DFT results

| Formula | Symmetry | System | Theory | Result |
|---|---|---|---|---|
| Ca5Sm2Rh | P-6m2 | no spin | DFT-r2SCAN | formation energy -0.15 eV per atom |
| Cs5SnBi2P | Pnma | - | Boltzmann equation in r2SCAN+rVV10 | share of the lattice thermal conductivity that is tunnelling between modes at 300 K by the Boltzmann equation in r2SCAN 52.22 %; ratio of the best direction's lattice thermal conductivity to the worst's at 300 K by the Boltzmann equation in r2SCAN 1.45; lattice thermal conductivity in its worst direction at 300 K by the Boltzmann equation in r2SCAN 0.16 W/(m K); mean width of the phonons, as a share of their frequency, at 300 K by the Boltzmann equation in r2SCAN 7.68 %; mean lattice thermal conductivity in r2SCAN with dispersion forces at 300 K 0.20 W/(m K) |